Q: What does DD-r2SCAN give for the As–Te complex (AsSi–TeSi) in diamond cubic silicon (total magnetic moment 1 μB for q = +2 and 0 μB for q = +1) (remark: it has rearranged away from the named sites; the pair isn't bound at some charges)?
A: The (2+/+) double donor level above the valence band is 0.09 eV and the (2+/+) double donor level below the conduction band is 1.06 eV.

Task: estimate the HSE06 result for the Li–vacancy complex (LiAl–VN) in w-aluminum nitride (charge -2, spin 1/2, about Cs symmetry, nucleus: Al with 3 N at 1.90 to 1.92 Å, with the most spin).
Answer: ²⁷Al CQ -1.45 MHz, quadrupolar asymmetry parameter ηQ 0.59, site spin magnetisation (Voronoi-cell integration) 0.262 electrons, s contribution to the site's PAW-sphere spin magnetisation 0.050 electrons, p-projected spin magnetization within the atom's PAW sphere 0.063 electrons and d contribution to the site's PAW-sphere spin magnetisation 0.002 electrons

Task: estimate the PBEsol on rescaled r2SCAN geometries result for (100) cleavage with Al replacing Ti atoms at the fracture plane in titanium mononitride [Fm-3m] (Al sheet, 2.79 per nm² or 1 per 4 primitive cells of the plane, charge-balanced cell, separation between atomic planes 2.12 Å apart, outermost atoms Ti and N on either side) (remark: not checked against measurements).
Answer: change in unrelaxed cleavage energy per Al atom with respect to the pristine crystal -0.10 eV, maximum traction under rigid separation (estimated at the r2SCAN peak-traction opening) 33.1 GPa and relative change in cohesive strength vs. the pure crystal (estimated at the r2SCAN peak-stress separation) -1.3 %

Task: estimate the HSE06//r2SCAN+rVV10 result for β-Si3N4(0001) with 6.0 OH and 6.0 NH per nm², after replacing 6.0 OH per nm² by Br (1.50 nm² cell) (remark: the starting surface has a lower form).
Answer: E_VBM − E_vac for the upper half of the slab -7.03 eV and vacuum-referenced CBM projected on the upper half of the slab -1.26 eV

Q: What does PW6B95-D3(BJ)//ωB97X-D3(BJ) (ωB97X-V for some structures) give for an intermediate of the gas-phase ligand exchange Co(CH2CHCH2)(CO)3 + AlI3 → CoI(CO)3 + Al(CH2CHCH2)I2 (singlet, with both the old and the new bonds) (remark: not checked against measurements)?
A: The enthalpy at 298 K with respect to the infinitely separated reactants is -49.9 kJ mol⁻¹.

Task: estimate the one-shot HSE06 on r2SCAN+rVV10 orbitals and geometries result for a freestanding (101)-oriented HfO2 thin film 8 cation layers thick, cut from the ferroelectric orthorhombic Pca2_1 phase (polar c axis, 1 O adsorbed as peroxide per 36 Å² cell on each surface) (remark: not checked against measurements; the bare film is only metastable; it may have no barrier to the lower form; only metastable).
Answer: ionization energy shift with respect to the bare film (referenced to the bulk band edge, average of both faces) 0.84 eV

Task: estimate the r2SCAN ΔSCF on HSE06 geometries result for an N atom (bonded to 4 Ga at 1.91 to 1.97 Å; 2.4 Å from the defect's centre; 0.9 Å into the Al0.25Ga0.75N from the interface at the Ga face (0001) of GaN) at interstitial H (charge -1; 2.3 Å into the Al0.25Ga0.75N from the interface at the Ga face (0001) of GaN) in a stack of pseudomorphic Al0.25Ga0.75N on GaN(0001) (remark: atoms' shifts narrowly missed their lab check; one small model of the interface; the alloy is an ordered stand-in).
Answer: change in the same atom's N 1s binding energy on introducing the defect -0.73 eV

Task: estimate the r2SCAN result for the Ga–H complex (Ga_As–H_i) in zincblende gallium(III) arsenide (total magnetic moment 1 μB for q = 0 and 0 μB for q = -1).
Answer: ΔQ (0/-1) 2.07 amu^½ Å and largest single-atom relaxation between charge states 0 and -1 0.10 Å